DFT results

1. ZrO2(-111) (monoclinic, clean surface), surface Zr atom (bonded to H and 6 O; 0.9 Å below the adsorbate-free surface's top heavy atom; one of 2 alike) beside intact adsorbed SiH4, coverage = 0.75/nm2: r2SCAN on r2SCAN+rVV10 geometries (remark: at best metastable, as a reacted form is lower) Bader charge of Zr (ground state) 2.60 e, Bader charge of Zr (with the core hole, counting its charge) 2.61 e, range of the initial-state Zr 3d5/2 shifts over the like atoms (highest less lowest) 0.12 eV
2. the gas-phase insertion SiCl(CH3)3 + SiHCl → CH3SiHClSiCl(CH3)CH3: transition-state theory with Eckart tunneling on ωB97M-V//ωB97X-D3(BJ) (remark: this method missed its lab check on rates; may be far slower at low pressure) log10 of the rate constant in cm³ molecule⁻¹ s⁻¹ (100 °C, high-pressure limit) -25.1, log10 of the rate constant in cm³ molecule⁻¹ s⁻¹ (200 °C, high-pressure limit) -22.9, log10 of the rate constant in cm³ molecule⁻¹ s⁻¹ (300 °C, high-pressure limit) -21.5, log10 of the rate constant in cm³ molecule⁻¹ s⁻¹ (400 °C, high-pressure limit) -20.5
3. PtF6* → PtF5* + F* on Si-terminated PtSi(011) (b < a < c) with 5.7 Cl nm⁻² preadsorbed, in-plane cell area 1.58 nm²: harmonic transition-state theory on RPBE//rev-vdW-DF2 (remark: the surface itself rearranges; the layer rearranges into a higher form than its reference, and a lower one may exist; any barrier to entering the layer is left out; no saddle, as the path falls straight to the products; may be too fast, as any rise to the separated fragments isn't counted; further bonds break past the saddle) log10 of the reaction probability per collision from the gas (300 °C, if the layer doesn't block it) 0.0
4. precursor complex for the gas-phase SiH3N(CH3)2 + GeH2 → CH3N(CH3)SiH2GeH3 insertion, multiplicity = 1: ωB97X-D3(BJ) Si-H distance (bond that the reaction breaks) 1.47 Å, Si-H Mayer bond order (bond that the reaction breaks) 0.97, Si-Ge distance (bond that the reaction forms) 3.17 Å, Si-Ge Mayer bond order (bond that the reaction forms) 0.07, Ge-H distance (bond that the reaction forms) 3.38 Å, Ge-H Mayer bond order (bond that the reaction forms) 0.00
5. single Ir adatom at an A step (with a square microfacet) of Pd(111): transition-state theory on PBEsol (remark: the same calculation in r2SCAN+rVV10 missed its lab check on barriers; the adatom is metastable, as it's lower once it enters or rearranges the surface; functionals disagree on its spin; the prefactor is assumed, and may be tenfold off; only a scale, as the barrier is under 3 kT) rate per path of descending the step by exchange (25 °C) 1.8e+12 s⁻¹, rate per path of descending the step by exchange (100 °C) 1.9e+12 s⁻¹, rate per path of descending the step by exchange (250 °C) 2e+12 s⁻¹, rate per path of descending the step by exchange (400 °C) 2e+12 s⁻¹
6. wurtzite GaN (P63mc), Ir on Ga's site, charge -1, spin 3/2, about C3v symmetry, nucleus: Ga with 4 N at 1.91 to 1.95 Å, 3.25 Å from the atom with the most spin, mean of 3 alike: HSE06 hybrid DFT quadrupole coupling eQVzz/h of ⁶⁹Ga -10.6 MHz, field-gradient asymmetry η 0.17, net spin on the atom (in its Voronoi cell) 0.009 electrons, net s spin on the atom (in its PAW sphere) 0.001 electrons, net p spin on the atom (in its PAW sphere) 0.001 electrons, net d spin on the atom (in its PAW sphere) 0.004 electrons
7. hydroxylated monoclinic HfO2(-111) with 2.3 singly coordinated (terminal) OH, 2.3 bridging OH and 2.3 H2O per nm², reaction O-H* + InMe3 → O-InMe2* + CH4 (first ligand exchange), A = 1.31 nm² per surface cell: transition-state theory on rev-vdW-DF2//r2SCAN+rVV10 (remark: r2SCAN+rVV10 missed its lab check on barriers) log10 of the rate of crossing the barrier in s⁻¹ (from the gas at 1 Torr, per free site, 100 °C) 3.2, log10 of the rate of crossing the barrier in s⁻¹ (from the gas at 1 Torr, per free site, 200 °C) 2.4, log10 of the rate of crossing the barrier in s⁻¹ (from the gas at 1 Torr, per free site, 300 °C) 1.9, log10 of the rate of crossing the barrier in s⁻¹ (from the gas at 1 Torr, per free site, 400 °C) 1.6
8. Ga vacancy near the interface between Al2O3 and Ga-terminated GaAs(001), 9.0 Å into the GaAs from interface 2, the lower cation-terminated (001) face of GaAs against Al2O3, at a site bonded to 4 As: r2SCAN meta-GGA (remark: one site in one model; a metastable level in HSE06; the defect moves or rebonds away from this site; not converged with the cell's size; the same calculation in HSE06 missed its lab check) transition level above valence band of GaAs (+1/0) 0.64 eV, transition level above valence band of GaAs (+1/-1) 0.15 eV
9. B1-phase ZnO with Ce occupying 4.17% of the cation sites and 4.17% of the cation sites vacant for charge compensation, no applied stress, one SQS realization with cell contents Zn44Ce2O48: r2SCAN meta-GGA (remark: not checked against measurements) lattice constant a 4.296 Å
10. hydroxylated hexagonal La2O3(0001) surface at a coverage of 10.0 OH nm⁻², surface O atom (bonded to H and 2 La, and to C of the adsorbate; 0.3 Å above the adsorbate-free surface's top heavy atom) beside intact adsorbed acetic acid, coverage = 0.83/nm2: HSE06 ΔSCF on r2SCAN+rVV10 geometries (remark: its lab check passed, but had no case like this; one of several forms of this termination; the surface is metastable, as it has a lower form; at best metastable, as a reacted form is lower; a bond of the surface opens; a little less sure, as it converged slowly) core-level O 1s binding energy (from the vacuum level of the adsorbate-free surface, calibrated to one measured line) 536.11 eV
11. bare (110) face of GaAs, O atom (in OH; bonded to H, and to Ga of the surface) of the adsorbed product of the step H2O → OH* + H* (H2O dissociates at a bond to H), coverage = 0.74/nm2: r2SCAN ΔSCF on r2SCAN+rVV10 geometries (remark: not checked against measurements; the product may have lower forms) core-level O 1s binding-energy shift (relative to O bonded to 2 H in gaseous H2O) -4.75 eV, initial-state part of the O 1s shift (relative to O bonded to 2 H in gaseous H2O) -0.83 eV, final-state (screening) part of the O 1s shift (relative to O bonded to 2 H in gaseous H2O) -3.92 eV
12. cubic Ni (Fm-3m, No. 225), kink in the close-packed A ledge with a square microfacet on the (111) surface plane, derived from the unreconstructed high-index (9 7 13) face with one kink every 6.1 Å and 8.2 Å wide terraces: DFT (PBEsol) lowering of the kink energy by relaxation 25 meV, number of missing neighbours per kink (within 2.94 Å, beyond the straight step's) 1
13. amorphous In-Ga-Zn oxide (In:Ga:Zn = 2:1:1), In atom (bonded to 5 O; to 6 O without the defect; 3.70 Å from the defect) at an O vacancy holding two H (charge +2; as one H on metal and a hydroxyl; the missing O was bonded to 1 In, 2 Ga and 1 Zn; nearest metals Ga at 1.7 Å, Zn at 2.0 Å, In at 2.2 Å, Ga at 2.9 Å and In at 3.8 Å): r2SCAN meta-GGA (remark: not checked against measurements; a learned potential made the glass; without the cell's charged background, about 0.2 eV higher per unit of positive charge; with the core hole its sign may differ) initial-state In 1s binding-energy shift (relative to its element's mean in the defect-free film) 0.35 eV, initial-state In 1s binding-energy shift (relative to the same atom without the defect) 0.18 eV
14. pristine (0001) facet of α-phase Al2O3, Cl atom (bonded to Al of the surface; one of 2 alike) of reacted WOCl4 (split into Cl2OW (on Al and O) and 2 × Cl (on Al)), coverage = 0.73/nm2: r2SCAN ΔSCF on r2SCAN+rVV10 geometries (remark: its lab check passed, but had no case like this; other products may be lower) core-level Cl 2p3/2 binding energy (from the vacuum level of the adsorbate-free surface, calibrated to one measured line) 202.98 eV
15. zinc-blende ZnS (F-43m, No. 216), vanadium incorporated on the Zn sublattice, spin magnetic moments of 2 and 3 μB in charge states +1 and 0, respectively: HSE06 hybrid DFT (remark: from an extrapolated curve; such barriers missed their lab check, and real ones can be far lower) classical capture barrier from the configuration-coordinate curves (electron capture at charge +1) 0.65 eV
16. bare Mo(110) slab, Br atom (in Br4Ti; bonded to Ti, and to 3 Mo of the surface; one of 2 alike) of reacted TiBr4 (split into Br2Ti (on Mo) and 2 × Br (on Mo)), coverage = 0.89/nm2: RPBE ΔSCF on r2SCAN+rVV10 geometries (remark: not checked against measurements; other products may be lower) core-level Br 3d5/2 binding-energy shift (relative to Br bonded to Ti in gaseous TiBr4, after adding the adsorbate-free surface's work function) -1.59 eV